Computed values

Fe4PtNi5 in P2/m
functional: DFT (PBE)
magnetization M: 1.42 μB per atom

HfWTi2O8 in Cmmm, no. 65, ε_[100] = -1%, uniaxial
functional: HSEsol
magnetization M: 0.17 μB per atom

Fe7Rh4Ni3 in Pm, on the lattice of Fe7Co4Ni3
functional: DFT (PBE)
magnetization M: 1.38 μB per atom

rock-salt MnS, under 12 GPa
functional: r2SCAN+rVV10
remark: not the ground state
magnetization M: 2.36 μB per atom